DFT results

near-interfacial germanium vacancy in a SiO$_{2}$/Si$_{0.5}$Ge$_{0.5}$ heterostructure ((001) orientation, Si$_{0.5}$Ge$_{0.5}$ strained to match Si), 4.9 Å into the Si0.5Ge0.5 from interface 2, at a site bonded to 2 Ge + 2 Si
functional: HSE06
remark: one site in one model; a nearby site is lower; a lower state of another sort isn't counted; the defect moves or rebonds away from this site; not converged with the cell's size; this method missed its lab check; includes rebonding
vertical level above valence band of Si0.5Ge0.5 (charge -1 to -2): 0.72 eV
relaxation energy after the vertical transition (charge -1 to -2): 0.23 eV
vertical level above valence band of Si0.5Ge0.5 (charge -2 to -1): 0.47 eV
relaxation energy after the vertical transition (charge -2 to -1): 0.02 eV
mass-weighted displacement ΔQ between the charge states (-1/-2): 14.5 amu^½ Å